r2SCAN meta-GGA predicts that Sr5Bi3O [I4/mcm] has a calculated least direct gap of 0.11 eV.

r²SCAN+rVV10 gives BaPd2Al [Pmmn] a plasma frequency along a of 5.16 eV, a plasma frequency along b of 4.51 eV, a plasma frequency along c of 1.95 eV and a highest plasma frequency of any direction of 5.16 eV.